DFT results

Ga<sub>2</sub>Al<sub>3</sub>N<sub>4</sub>P (Imm2, No. 44) by DFT-r2SCAN => mean electron effective mass 0.38 m_e
CV<sub>2</sub> (P-3m1, No. 164) by DFT-HSE06 (remark: without LO-TO splitting) => highest zone-center phonon frequency 704 cm-1